DFT results

We ran PBE on chalcopyrite zinc tin diphosphide and found that its electron effective mass is 0.06 m_e.